Calculated properties

With rev-vdW-DF2, we obtain for near-surface S out-diffusion in tetragonal WSi2(112) (Si-terminated) (1.2 S atoms/nm², from the lowest-energy site at a depth of 2.15–4.3 Å to the lowest-energy site within 2.15 Å below the surface) (remark: not checked against measurements; metastable, as a structure with a displaced host atom lies over 1 eV lower; a lower route may have been missed; the saddle leads to a state with a displaced host atom; not the effective barrier, as the route passes a lower minimum that would trap the atom) an ETS − EIS without zero-point energy of 0.62 eV.

Calculations on B_i at the C-terminated core of the 90° Shockley partial in CSi in F-43m, no. 216 (Burgers vector 1/6⟨112⟩, line along ⟨110⟩, glide plane (111), core structure: glide set, with the double-period reconstruction, one defect per 12.3 Å of line) with DFT-r2SCAN (remark: this method missed its lab check in Si) yield a defect–dislocation binding energy at midgap EF, q = +1 at the core and q = +3 in the bulk, positive for attraction of 4.67 eV and a dislocation binding energy of the defect with charge +1, positive if attractive of 5.05 eV.

With PBE0-D3(BJ)//ωB97X-D3(BJ), we obtain for the gas-phase ion-pair formation e⁻ + SiF3(SMe) → SiF3⁻ + SMe⁺ (rearranged) + e⁻ (remark: not checked against measurements) a thermochemical onset at 0 K of 9.59 eV.

Calculations on Li substituting for Zr in monoclinic O2Zr (charge -2, spin 1/2, about C1 symmetry, nucleus: Li with 5 O at 1.93 to 2.29 Å, part of the defect, 2.18 Å from the atom with the most spin) with DFT-HSE06 (remark: this charge is never the stable one) yield a ⁷Li principal hyperfine coupling constant of smallest magnitude of 2.67 MHz, an intermediate-magnitude principal component of the ⁷Li HFC tensor of -3.76 MHz and a ⁷Li A-tensor eigenvalue with the largest absolute value of -4.07 MHz.

With DFT-r2SCAN, we obtain for an O atom (bonded to 3 Ga; 3.49 Å from the defect) at an O vacancy with two H 2.7 and 4.2 Å away (charge +2; as one H on metal and a hydroxyl; the missing O was bonded to 3 Ga; the metals nearest to the vacant site are Ga at 2.0 Å, Ga at 2.1 Å, Ga at 2.4 Å, Ga at 2.8 Å and Ga at 3.4 Å) in gallium zinc oxide (amorphous, 5 Ga per 1 Zn) (remark: not checked against measurements; a learned potential made the glass; without the cell's charged background, about 0.2 eV higher per unit of positive charge; with the core hole its sign may differ) an initial-state ΔBE(O 1s) vs. the O mean in the defect-free film of 0.90 eV and a defect-induced initial-state shift in the O 1s binding energy of the same atom of 0.18 eV.

With DFT-PBEsol, we obtain for diffusion of the pair of substitutional Sb and a vacancy on Si sites in bulk MnP-type NiSi (remark: not checked against measurements) a barrier to migration of 1.57 eV.

With DFT (LDA), we obtain for HfO2 with the monoclinic P21/c structure, Tb acceptors on 6.25% of the cation sublattice, O-site vacancies (1.56%) providing charge compensation (0 GPa, Hf30Tb2O63 quasirandom supercell, single configuration) (remark: not checked against measurements) a ⟨ε∞⟩ of 4.91.

Calculations on Rh(C2H4) adsorbed on Al/Rh-terminated RhAl(110) precovered with 5.9 AlCl per nm² (1.01 nm² cell) with rev-vdW-DF2 (remark: this method missed its lab check on clean surfaces; an adsorbed state may be short-lived) yield a formation energy E_f with respect to solid rhodium and gaseous CH4 and H2 of 0.29 eV and a change in E_ads with respect to the pristine surface (positive = less strongly bound) of -1.71 eV.